Computed values

compound	symmetry	system	functional	result
Hf2Ti2O	No. 123	[110] axis strained by +2%, remaining dimensions unchanged	PBEsol+DMFT	largest screened d-shell local moment in the paramagnetic phase 0.155 Bohr magnetons; maximum short-time (τ = 0) d-shell moment 1.603 Bohr magnetons; mass enhancement factor 1.138
TiWSe2Te2	No. 187	-	PBEsol+DMFT	largest screened d-shell local moment in the paramagnetic phase 0.152 Bohr magnetons; maximum short-time (τ = 0) d-shell moment 1.603 Bohr magnetons; mass enhancement factor 1.096
FePdAl2	P4/mmm	-	PBEsol+DMFT	largest screened d-shell local moment in the paramagnetic phase 0.127 Bohr magnetons; maximum short-time (τ = 0) d-shell moment 1.593 Bohr magnetons; mass enhancement factor 1.190
HfScCo	Ima2	-	PBEsol+DMFT	largest screened d-shell local moment in the paramagnetic phase 0.090 Bohr magnetons; maximum short-time (τ = 0) d-shell moment 1.422 Bohr magnetons; mass enhancement factor 1.059
Y2Ni2Te	No. 187	-	PBEsol+DMFT	largest screened d-shell local moment in the paramagnetic phase 0.106 Bohr magnetons; maximum short-time (τ = 0) d-shell moment 1.009 Bohr magnetons; mass enhancement factor 1.206
Mn3Co4Sn	No. 139	-	PBEsol+DMFT	largest screened d-shell local moment in the paramagnetic phase 3.518 Bohr magnetons; maximum short-time (τ = 0) d-shell moment 3.675 Bohr magnetons
CaMnS2O8	C2/m	on the lattice of CaCoS2O8	PBEsol+DMFT	largest screened d-shell local moment in the paramagnetic phase 4.861 Bohr magnetons; maximum short-time (τ = 0) d-shell moment 4.875 Bohr magnetons
ScTi3N4	No. 221	lattice fixed to that of ScHf3N4	PBEsol+DMFT	largest screened d-shell local moment in the paramagnetic phase 0.143 Bohr magnetons; maximum short-time (τ = 0) d-shell moment 1.418 Bohr magnetons; mass enhancement factor 1.242
Ru2IrNi2Al5	P4mm	-3% uniaxial strain along [100]	PBEsol+DMFT	largest screened d-shell local moment in the paramagnetic phase 0.105 Bohr magnetons; maximum short-time (τ = 0) d-shell moment 1.368 Bohr magnetons; mass enhancement factor 1.150
VWRhPt	No. 47	-	PBEsol+DMFT	largest screened d-shell local moment in the paramagnetic phase 0.187 Bohr magnetons; maximum short-time (τ = 0) d-shell moment 1.847 Bohr magnetons; mass enhancement factor 1.149
NbO (niobium monoxide)	No. 221	-	PBEsol+DMFT	largest screened d-shell local moment in the paramagnetic phase 0.107 Bohr magnetons; maximum short-time (τ = 0) d-shell moment 1.582 Bohr magnetons; mass enhancement factor 1.129
MnCo3	No. 221	-	PBEsol+DMFT	largest screened d-shell local moment in the paramagnetic phase 3.004 Bohr magnetons; maximum short-time (τ = 0) d-shell moment 3.341 Bohr magnetons
L12 VPt3	-	[001] axis strained uniaxially by -1.5%	PBEsol+DMFT	largest screened d-shell local moment in the paramagnetic phase 1.349 Bohr magnetons; maximum short-time (τ = 0) d-shell moment 2.210 Bohr magnetons; mass enhancement factor 2.091
Ta3Rh	No. 223	-	PBEsol+DMFT	largest screened d-shell local moment in the paramagnetic phase 0.033 Bohr magnetons; maximum short-time (τ = 0) d-shell moment 1.295 Bohr magnetons; mass enhancement factor 1.024
RuGa2	No. 70	-	PBEsol+DMFT	largest screened d-shell local moment in the paramagnetic phase 0.043 Bohr magnetons; maximum short-time (τ = 0) d-shell moment 1.461 Bohr magnetons
LiNiP	No. 129	lattice fixed to that of RhNiP	PBEsol+DMFT	largest screened d-shell local moment in the paramagnetic phase 0.091 Bohr magnetons; maximum short-time (τ = 0) d-shell moment 1.009 Bohr magnetons; mass enhancement factor 1.217